HSE gives the complex formed by an yttrium substitutional on hafnium and a hydrogen interstitial defect in ordered Hf0.5Zr0.5O2 (space group Pc) (polar orthorhombic phase, Hf and Zr in alternate (001) planes, charge -1, spin 1/2, about C1 symmetry, nucleus: H with 1 O at 1.02 Å, 1 Y at 2.41 Å, 1 Hf at 2.42 Å and 1 Zr at 2.57 Å, part of the defect, 2.57 Å from the atom with the most spin) (remark: this charge is never the stable one) a ¹H Fermi contact coupling of 26.6 MHz, an axial component b of the ¹H hyperfine tensor (with A∥ = a + 2b) of 19.7 MHz, an atomic spin population (Voronoi partitioning) of 0.231 electrons, a net s-electron spin within the atom's projector augmented-wave sphere of 0.008 electrons and a spin-up minus spin-down p occupation in the atom's PAW sphere of 0.014 electrons. r2SCAN on HSE06 geometries predicts that the complex formed by a germanium substitutional on lanthanum and a hydrogen interstitial defect in hexagonal La2O3 (space group P-3m1) (charge +1, spin 1/2, about Cs symmetry, nucleus: H with 1 O at 0.98 Å and 4 La at 2.88 to 2.91 Å, part of the defect, 2.31 Å from the atom with the most spin) (remark: this charge is never the stable one) has a ¹H Fermi contact coupling of -2.96 MHz, an axial component b of the ¹H hyperfine tensor (with A∥ = a + 2b) of 11.7 MHz and an atomic spin population (Voronoi partitioning) of 0.099 electrons. DD-PBE0 on HSE06 geometries predicts that Sn on Ge's site next to interstitial H in diamond-cubic Ge (space group Fd-3m) (at the measured lattice, charge 0, spin 1/2, about C3v symmetry, nucleus: H with 1 Ge at 1.64 Å, part of the defect, 4.48 Å from the atom with the most spin) (remark: this charge is never the stable one; sensitive to the k-mesh) has a ¹H Fermi contact coupling of 267 MHz, an axial component b of the ¹H hyperfine tensor (with A∥ = a + 2b) of -0.14 MHz and an atomic spin population (Voronoi partitioning) of 0.135 electrons. r2SCAN on HSE06 geometries predicts that the complex formed by a silicon substitutional on indium and a hydrogen interstitial defect in InP (charge +1, spin 1/2, about C3v symmetry, nucleus: H with 1 P at 1.58 Å and 1 Si at 1.75 Å, part of the defect, 1.58 Å from the atom with the most spin) (remark: this charge is never the stable one) has a ¹H Fermi contact coupling of -76.7 MHz, an axial component b of the ¹H hyperfine tensor (with A∥ = a + 2b) of 26.3 MHz and an atomic spin population (Voronoi partitioning) of 0.147 electrons. r2SCAN on HSE06 geometries gives Sc on Zr's site next to interstitial H in monoclinic ZrO2 (space group P21/c) (charge -1, spin 1/2, about C1 symmetry, nucleus: H with 1 O at 0.98 Å and 1 Sc at 2.27 Å, part of the defect, 2.6 Å from the atom with the most spin) (remark: this charge is never the stable one) a ¹H Fermi contact coupling of -2.00 MHz, an axial component b of the ¹H hyperfine tensor (with A∥ = a + 2b) of -3.15 MHz and an atomic spin population (Voronoi partitioning) of 0.049 electrons. DD-PBE0 on HSE06 geometries predicts that the complex formed by a hydrogen interstitial defect and a hydrogen interstitial defect in α-quartz GeO2 (charge +1, spin 1/2, about C1 symmetry, nucleus: H with 1 O at 0.98 Å, part of the defect, 2.81 Å from the atom with the most spin) (remark: this charge is never the stable one) has a ¹H Fermi contact coupling of 25.2 MHz, an axial component b of the ¹H hyperfine tensor (with A∥ = a + 2b) of 6.23 MHz and an atomic spin population (Voronoi partitioning) of 0.018 electrons. PBEsol on HSE06 geometries gives the complex formed by a fluorine substitutional on oxygen and a hydrogen interstitial defect in theta-Al2O3 (charge -1, spin 1/2, on the O site with 3 Al at a mean 1.83 Å, about C1 symmetry, nucleus: H with 2 Al at 1.65 to 1.66 Å, part of the defect, 2.86 Å from the atom with the most spin) (remark: this charge is never the stable one) a ¹H Fermi contact coupling of 17.0 MHz, an axial component b of the ¹H hyperfine tensor (with A∥ = a + 2b) of 3.58 MHz and an atomic spin population (Voronoi partitioning) of 0.032 electrons. HSE gives the complex formed by a titanium substitutional on hafnium and a hydrogen interstitial defect in orthorhombic HfO2 (space group Pca2_1) (charge +2, spin 1/2, about C1 symmetry, nucleus: H with 1 O at 0.97 Å, 1 Ti at 2.33 Å and 1 Hf at 2.48 Å, part of the defect, 3.38 Å from the atom with the most spin) (remark: the electron may be partly the host's own) a ¹H Fermi contact coupling of -0.13 MHz, an axial component b of the ¹H hyperfine tensor (with A∥ = a + 2b) of 1.69 MHz and an atomic spin population (Voronoi partitioning) of 0.000 electrons.